First-principles data

Calculations on tetragonal IrGa5 (I4/mcm, tetragonal) with r²SCAN yield a colour CIELAB (L*) of 78, a colour CIELAB (a*) of -2, a colour CIELAB (b*) of -5 and a colour CIELAB (C*) of 5.

With r²SCAN, we obtain for orthorhombic Nb2CoSi2 (Immm, orthorhombic) a colour CIELAB (L*) of 77, a colour CIELAB (a*) of 0.00, a colour CIELAB (b*) of 4 and a colour CIELAB (C*) of 4.

Calculations on trigonal Nb4Au2CN (P-3m1, trigonal) with r²SCAN yield a colour CIELAB (L*) of 78, a colour CIELAB (a*) of 2, a colour CIELAB (b*) of -2 and a colour CIELAB (C*) of 2.

Calculations on tetragonal ZrInBi2 (P4/mmm, tetragonal) with r2SCAN+rVV10 yield a colour CIELAB (L*) of 81, a colour CIELAB (a*) of 2, a colour CIELAB (b*) of 9 and a colour CIELAB (C*) of 9.

Calculations on Ta8Rh (I4/mmm) with r²SCAN yield a colour CIELAB (L*) of 81, a colour CIELAB (a*) of 2, a colour CIELAB (b*) of 6 and a colour CIELAB (C*) of 6.

Calculations on MgZn6Al2 (Immm) with r²SCAN yield a colour CIELAB (L*) of 93, a colour CIELAB (a*) of 1, a colour CIELAB (b*) of 0.00 and a colour CIELAB (C*) of 1.

With r²SCAN, we obtain for orthorhombic La3Pd4Sn4 (Immm, orthorhombic) a colour CIELAB (L*) of 77, a colour CIELAB (a*) of -2, a colour CIELAB (b*) of 4 and a colour CIELAB (C*) of 5.

With r²SCAN, we obtain for hexagonal YZnIn (P63mc, hexagonal) a colour CIELAB (L*) of 77, a colour CIELAB (a*) of 3, a colour CIELAB (b*) of 5 and a colour CIELAB (C*) of 6.